DFT results

Compound	Symmetry	System	Functional	Remark	Result
AlN	-	N vacancy neighboring a Li-on-Al substitution (V_N–Li_Al), net charge +2, electron spin 1/2, roughly Cs local symmetry	r2SCAN on HSE06 geometries	-	net spin magnetization summed over all Al sites 0.00 electrons; net spin magnetization summed over all Li sites 0.03 electrons; net spin magnetization summed over all N sites 0.98 electrons
alpha-Al2O3	R-3c	La on Al's site next to interstitial H, charge 0, spin 1/2, about C1 symmetry	HSE06 hybrid DFT	this charge is never the stable one	net spin magnetization summed over all Al sites 0.02 electrons; net spin magnetization summed over all H sites 0.66 electrons; net spin magnetization summed over all La sites 0.00 electrons; net spin magnetization summed over all O sites 0.33 electrons